CsBa2O6I [R3] by r²SCAN => effective mass of electrons 0.59 m_0
zirconium niobium aluminum carbide ZrNbAlC [P-6m2] by PET-MAD-S 1.6 (machine-learned potential) => Hill shear modulus 101.0 GPa, VRH-averaged elastic modulus E 244.9 GPa, elastic constant C11 270.6 GPa, elastic constant C12 57.30 GPa, elastic constant C13 96.62 GPa, elastic constant C33 232.3 GPa
Cu2AgPS4 [Pmn2_1], +0.8% uniaxial deformation along [010] by BEEF-vdW => V/N 19 Å³ per atom
Ga2AgPTe2 [I-4m2] by PBE0+SOC => computed lowest direct bandgap 1.397 eV
iron ruthenium rhodium germanide FeRuRhGe [F-43m] by SevenNet-0 (machine-learned potential) => lowest Γ-point phonon frequency excluding acoustic modes (imaginary reported as negative) 29.13 1/cm
yttrium gold silicide YAu2Si2 [I4/mmm], shear strain of +6.75% between the [110] and [001] directions by GAM => lowest Γ-point phonon frequency excluding acoustic modes (imaginary reported as negative) 76.26 1/cm
Sn2Zn2S3Se [Cm] by GGA-PBEsol => computed lowest direct bandgap 1.298 eV
zirconium niobium nitride Zr2NbN3 [Immm] by HSE => formation energy from the elements -1.6 eV per atom
tantalum monoboride [Cmcm], under biaxial strain of +1.6% in the (001) plane, other dimensions fixed by WC => D(E) averaged from about 0.2 eV below to about 0.2 eV above EF 0.228 states/eV per atom, average band velocity magnitude at EF 6.266 10⁵ m/s
HgLi2SiSSe3 [Cm] by r²SCAN => formation energy from the elements -0.9 eV per atom
B4Al2PSb5 [P3m1] by GGA-PBEsol => Debye temperature (elastic) 382.6 K
Ti2Mo2Rh [I4/mmm] by HSE => computed bandgap energy 0.0 eV
InB4NP4 [R3m] by r²SCAN => reciprocal of the direction-averaged inverse hole effective mass 0.405 m_0
CsCl-type ruthenium monosilicide [Pm-3m], uniaxial [111] strain of -3.6%, laterally clamped by HSE (remark: without LO-TO splitting) => highest optical phonon frequency at Γ 326 1/cm
Sn2Ge2Te3Se5 [P1] by GGA-PBEsol => mean bond length at the Te site for 2-fold coordination 2.681 Å
intermetallic Hg2PtCu3 [P-3m1] by HSE => lowest Γ-point phonon frequency excluding acoustic modes (imaginary reported as negative) 57.21 1/cm
indium germanide In3Ge [I4/mmm], with the lattice vectors of In3Sn by HSE (remark: doubtful: it relaxed to a cell whose proportions differ from the given one's by over 8%) => D(E) averaged from about 0.2 eV below to about 0.2 eV above EF 0.431 states/eV per atom, average band velocity magnitude at EF 10.02 10⁵ m/s
intermetallic Hf2Zr3Zn [P4/mmm] by PET-OMat-S (machine-learned potential) => lowest Γ-point phonon frequency excluding acoustic modes (imaginary reported as negative) 53.52 1/cm
magnesium cadmium telluride MgCd2Te3 [Cc] by PET-OMat-S (machine-learned potential) => formation energy from the elements -0.6 eV per atom
intermetallic CrWCu2Al2 [P4mm] by HSE => V/N 13 Å³ per atom
Al5PSb4 [I-4] by vdW-DF-cx => computed lowest direct bandgap 1.595 eV
ordered Sn0.125Si0.875 [P-4m2], +1.2% isotropic strain within the (001) plane by GGA-PBEsol (remark: without LO-TO splitting) => highest optical phonon frequency at Γ 474 1/cm
potassium cesium sulfide KCsS [P6_3/mmc] by GGA-PBEsol => lowest Γ-point phonon frequency excluding acoustic modes (imaginary reported as negative) 29.14 1/cm
intermetallic Ni2AuZn3 [P4/mmm] by GGA-PBEsol => bulk modulus B0 158 GPa
MgAl2Se4 [I-42m] by rev-vdW-DF2 => V/N 25 Å³ per atom
intermetallic LiHfCu4 [F-43m] by PET-OMAD-S (machine-learned potential) => bulk modulus B0 120 GPa
intermetallic AgCu2Pt [Ama2] by r²SCAN => density 12.75 g/cc, average nearest-neighbor distance 2.605 Å, lattice parameter a 4.418 Å, b-axis lattice constant 9.532 Å, c lattice constant 5.319 Å, average distance from the Pt site to its 12 nearest neighbors 2.706 Å
intermetallic Cd2PtAg [P4/mmm] by HSE (remark: doubtful) => average band velocity magnitude at EF 11.93 10⁵ m/s
barium rhodium tantalum oxide Ba2RhTaO6 [Fm-3m] by WC => V/N 13 Å³ per atom
sodium zinc phosphide NaZnP [P-6m2] by TPSSh => computed bandgap energy 1.1 eV
carborundum [P-6m2] by RPA@r2SCAN => formation energy from the elements 1.1 eV per atom [expt.: SiC (phase not stated): formation enthalpy = -65.3 kJ/mol, or -0.338 eV/atom (298 K, marked uncertain)]
nickel indium carbide Ni6In2C [Fm-3m] by r²SCAN => formation energy from the elements -0.1 eV per atom